Simulation summary

MgHfO3 (#63)
functional: GGA-PBEsol
mean electronic relative permittivity: 4.371
long-wavelength refractive index (mean over directions): 2.091

PbMg4S3Se2 (#12)
functional: r²SCAN
mean electronic relative permittivity: 6.558
long-wavelength refractive index (mean over directions): 2.561